ωB97M-V/SMD//B3LYP-D4 with no outer waters predicts that [Y(H₃SiO₄)(OH)(H₂O)₆]⁺(aq) (square antiprismatic, singlet, ligand bound by 1 O, protonated at O ×3; ligand, in any protonation state: silicate) has an Y–O(ligand) WBI of 0.55, a Wiberg index W_Y–OH of 0.54, a smallest Wiberg bond order among the Y–OH2 bonds of 0.25 and a max Wiberg BO for Y–aqua bonds of 0.28.